Calculated properties

Q: What does PBEsol on HSE06 geometries give for the Vac_Al–Ga_Al center in sapphire (Al₂O₃) (charge 0, spin 3/2, about C1 symmetry, nucleus: Al with 6 O at 1.82 to 1.98 Å, 4.69 Å from the atom with the most spin, mean of 2 alike) (remark: a state with opposed spins is lower; the ground state is unsure)?
A: The quadrupole coupling constant CQ(²⁷Al) is 3.30 MHz and the Voronoi atomic spin population ρ is -0.003 electrons.

Q: What does DFT-HSE06 give for Ti on Al's site next to Y on Al's site in wurtzite AlN (P63mc) (charge 0, spin 1/2, about Cs symmetry, nucleus: Al with 4 N at 1.88 to 1.92 Å, 2.99 Å from the atom with the most spin)?
A: The quadrupole coupling constant CQ(²⁷Al) is 2.73 MHz, the η_EFG is 0.88, the Voronoi atomic spin population ρ is 0.007 electrons, the Ns↑ − Ns↓ in the atom's PAW sphere is 0.002 electrons, the Np↑ − Np↓ in the atom's PAW sphere is 0.001 electrons and the integrated d spin density inside the atomic PAW sphere is 0.002 electrons.